Simulation summary

silver chromium gallium fluoride (Ag2CrGaF8) (space group Cmmm, #65); DFT-LDA; net magnetic moment 0.25 μB per atom
WSTe (space group R3m, #160); evGW0@r2SCAN; calculated smallest direct gap 2.159 eV